Calculated properties

[WC] tetragonal Nb1 O6 Sr2 Ti1 in P4/mmm, #123, +1.5% biaxial (001) strain at constant perpendicular cell length: density of states within about 0.2 eV of the Fermi energy = 0.198 states/eV per atom
[GGA-PBEsol] hexagonal C1 P1 Ti1 W1 in P-6m2, #187: mean atomic volume = 12 Å³/atom
[rigid-ion Morse (force field)] orthorhombic O6 Sn1 Sr2 Zr1 in Pmm2, #25 (remark: doubtful): mean atomic volume = 14 Å³/atom
[SevenNet-l3i5 (machine-learned potential)] cubic Fe1 Pb1 Ru2 in Fm-3m, #225: mean atomic volume = 16 Å³/atom